reaction Zr(CH3)2(Cp)* → Zr(CH3)2* + (Cp)* on Al-terminated D023-ZrAl3(110) | rev-vdW-DF2 (remark: this method puts whole depositions too far uphill) | energy change of the surface reaction, each species adsorbed on its own: 0.67 eV
NiSi2 (space group Fm-3m), dissolved V, rich limits set by the pure elements or spontaneous vacancies, ignoring other compounds | optB86b-vdW on r²SCAN geometries (remark: not checked against measurements; this route is in doubt) | activation energy for interstitial diffusion at equilibrium under Ni-rich conditions, referenced to the most stable site: 5.24 eV | activation energy for interstitial diffusion at equilibrium under Si-rich conditions, referenced to the most stable site: 5.24 eV
neodymium-doped HfO2 in the polar Pca2_1 phase, Nd on 6.25% of cation sites with compensating V_O on 1.56% of O sites, (001) film at -2% biaxial strain, one quasi-random Hf30Nd2O63 cell, uniform polarization reversal with the polar and spacer layers swapping roles | HSE06 on r²SCAN+rVV10 geometries (remark: 4f levels left out) | calculated band-gap energy (at the transition state): 5.25 eV
chlorinated m-HfO2(-111) with 2.3 singly coordinated and 6.9 bridging Cl per nm², one impact of a neutral 15 eV Ar atom, incident along the normal, aimed at a point 0.1 Å from the middle of the widest gap between the top atoms, on a line that passes 0.14 Å from O 0.6 Å below the top and 1.89 Å from Hf 0.1 Å below the top, slab at 0 K, depths below the host's highest atom, negative above it | r²SCAN molecular dynamics (remark: the total energy wasn't well conserved; one trajectory, not a mean) | increase in potential energy at t = 1.3 fs: -0.02 eV | increase in potential energy at t = 8.9 fs: 0.04 eV | increase in potential energy at t = 16.6 fs: 0.44 eV | increase in potential energy at t = 24.3 fs: 1.74 eV | increase in potential energy at t = 32.3 fs: 3.90 eV | increase in potential energy at t = 43.1 fs: 6.14 eV
amorphous Ga-Zn-O with Ga:Zn = 1:1, Ga atom (bonded to 4 O at 1.81 to 1.87 Å) (the highest in coupling of 3 such), defect-free, quenched sample 8 | r²SCAN with semicore states (remark: such values missed their lab check; a learned potential made the glass) | ⁷¹Ga quadrupole coupling C_Q (eQV_zz/h): 15.7 MHz
amorphous In-Ga-Zn oxide (In:Ga:Zn = 5:1:6), O atom (neighbours In at 2.16 Å (which has 5 O), In at 2.19 Å (6 O), In at 2.25 Å (6 O), In at 2.26 Å (6 O)), defect-free, quenched sample 6, 1 eV broadening, energy scale calibrated to ZnO's measured peak | r²SCAN with half a core hole (remark: not checked against measurements; a learned potential made the glass) | O K-edge XANES peak height (absolute cross section, peak 1 of 2): 1.11 Mb | cross section at the 2nd of 2 maxima in the O K-edge NEXAFS: 1.36 Mb
amorphous SiO2 with 1.4 free OH per nm², reaction Si* + 2 BBr3(g) → [2 B in Si's place, with 2 Br adsorbed]* + SiBr4(g) at a top Si atom (originally bonded to 4 O), 1.45 nm² cell | rev-vdW-DF2//r²SCAN+rVV10 (remark: not checked against measurements; a state may be metastable; another Si also takes a fifth neighbour, which the equation doesn't show; one patch of a glass that a learned potential made; the site is in a strained three-membered ring; the surface is metastable, as it has a lower form) | conversion-step reaction energy (negative = exothermic): -3.19 eV
MgO(100) surface, no adsorbates or surface termination groups, reaction WF6 → WF5* + F* (dissociative adsorption), 1.41 nm² cell | rev-vdW-DF2//r²SCAN+rVV10 (remark: not checked against measurements) | ΔE_ads before reaction (negative if bound): -1.77 eV | reaction energy with the separated reactants as the zero of energy, to the product: -2.73 eV | reaction energy ΔE, separated reactants → product, at the most favorable site found: -3.11 eV
HfZrO4 (space group Pc), La on Hf's site next to Ti on Hf's site, polar orthorhombic phase, Hf and Zr in alternate (001) planes, charge 0, spin 1/2, about C1 symmetry, nucleus: Zr with 7 O at 2.03 to 2.29 Å, 2.26 Å from the atom with the most spin | PBEsol on HSE06 geometries (remark: not checked against measurements; a lower, rearranged state exists) | e²qQ/h (⁹¹Zr): -30.1 MHz
zinc-blende indium phosphide, oxygen–beryllium complex (OP–BeIn), charge 0, atom: O with 3 In at 2.18 Å, part of the defect | HSE06 ΔSCF on r²SCAN geometries (remark: such values missed their lab check; one k-point can split like atoms by about 0.3 eV) | O 1s core-level binding energy shift relative to substitutional O on the P site in charge state +1: -0.81 eV
amorphous Ga-Zn-O with Ga:Zn = 2:1, H that isn't a hydroxyl's at an O vacancy holding one H (charge 0; with one electron trapped on metals) | r2SCAN (remark: not checked against measurements; a learned potential made the glass; such forms are almost never the stable ones; some sites may ionize in a larger cell; some sites aren't minima in HSE06) | mean value of the isotropic ¹H hyperfine parameter over 26 sites: 58 MHz | min a_iso(¹H) over 26 sites: 1.0 MHz | max. a_iso(¹H) over 26 sites: 165 MHz | site-to-site variation in the isotropic ¹H hyperfine coupling (1σ, 26 sites): 54 MHz | ¹H A_iso, averaged over the 3 sites where it is bonded to 1 Ga: 35 MHz | ¹H A_iso, averaged over the 9 sites where it is bonded to 2 Ga: 71 MHz
gas-phase reaction Sc(SiH3)Cl2 → ScCl2 + SiH3 | a collision-limit estimate on r²SCAN-D4//PBE0-D3(BJ) (remark: not checked against measurements) | upper bound on log10(k∞/s⁻¹) at 300 °C: -2.3 | upper bound on log10(k∞/s⁻¹) at 400 °C: 0.6